Simulation summary

Zn2TcBr8 in C2/m | r2SCAN+rVV10 shifted to the HSE06 gap | refractive index at long wavelengths 2.23 | electronic permittivity 4.95 | refractive index at 589 nm 2.60 | birefringence at long wavelengths 0.166 | birefringence at 589 nm 0.305 | onset of direct absorption at 1 per μm 2.16 eV